{"compound": "YSc2Ni3", "space_group": "P4/mmm", "method": "DFT (PBEsol)", "elastic tensor component C33 [GPa]": 177.7, "elastic tensor component C44 [GPa]": 40.28, "ħω_p (directional average) [eV]": 5.686, "in-plane Drude plasma frequency [eV]": 5.813, "Drude plasma frequency for light polarized along c [eV]": 5.421, "ρ_0λ averaged over transport directions [10⁻¹⁶ Ω m²]": 8.095}
{"compound": "Ga3AlP2Sb2", "space_group": "P3m1", "method": "HSE06 hybrid DFT", "elastic tensor component C33 [GPa]": 153.9, "elastic tensor component C44 [GPa]": 33.33, "isotropic Poisson ratio (VRH)": 0.244, "theoretical Vickers hardness (H_v, empirical model) [GPa]": 6.123, "polycrystalline longitudinal sound velocity [km/s]": 5.116, "S-wave velocity of the polycrystalline material [km/s]": 2.979}
{"compound": "ZrGeO4", "space_group": "I41/amd", "method": "DFT (PBEsol)", "elastic tensor component C33 [GPa]": 434.7, "elastic tensor component C44 [GPa]": 86.18, "frequency of the highest optical mode at Γ in the computed cell [cm⁻¹]": 880.1, "isotropic Poisson ratio (VRH)": 0.318, "polycrystalline longitudinal sound velocity [km/s]": 7.696, "S-wave velocity of the polycrystalline material [km/s]": 3.973}
{"compound": "LiRh2NiC", "space_group": "P4/mmm", "method": "DFT (PBEsol)", "elastic tensor component C33 [GPa]": 353.6, "elastic tensor component C44 [GPa]": 57.47, "isotropic Poisson ratio (VRH)": 0.300, "polycrystalline longitudinal sound velocity [km/s]": 6.369, "S-wave velocity of the polycrystalline material [km/s]": 3.407, "θ_D from elastic constants [K]": 499.0}
{"compound": "LiSr2AgAs2", "space_group": "P-6m2", "method": "BEEF-vdW", "elastic tensor component C33 [GPa]": 59.47, "elastic tensor component C44 [GPa]": 27.44, "isotropic Poisson ratio (VRH)": 0.210, "polycrystalline longitudinal sound velocity [km/s]": 4.108, "S-wave velocity of the polycrystalline material [km/s]": 2.488, "θ_D from elastic constants [K]": 279.0}
{"compound": "ZrNb2C2", "space_group": "R-3m", "method": "DFT (PBEsol)", "elastic tensor component C33 [GPa]": 441.5, "elastic tensor component C44 [GPa]": 109.5, "ħω_p (directional average) [eV]": 3.277, "in-plane Drude plasma frequency [eV]": 3.420, "Drude plasma frequency for light polarized along c [eV]": 2.970, "ρ_0λ averaged over transport directions [10⁻¹⁶ Ω m²]": 23.41}
{"compound": "Ni6SnAs", "space_group": "P4/mmm", "method": "DFT (PBEsol)", "elastic tensor component C33 [GPa]": 288.0, "elastic tensor component C44 [GPa]": 93.75, "isotropic Poisson ratio (VRH)": 0.326, "polycrystalline longitudinal sound velocity [km/s]": 5.634, "S-wave velocity of the polycrystalline material [km/s]": 2.860, "θ_D from elastic constants [K]": 419.9}
{"compound": "Mg2Cd3S3Te2", "space_group": "R3m", "method": "DFT (PBEsol)", "elastic tensor component C33 [GPa]": 80.86, "elastic tensor component C44 [GPa]": 12.29, "isotropic Poisson ratio (VRH)": 0.358, "polycrystalline longitudinal sound velocity [km/s]": 3.953, "S-wave velocity of the polycrystalline material [km/s]": 1.857, "θ_D from elastic constants [K]": 205.8}